According to EAM (force field), the (101̄0) facet of Mo1 W2 (P3̄m1, No. 164) (thickness t = 11.6 Å) has a specific surface energy of 2.99 J m⁻².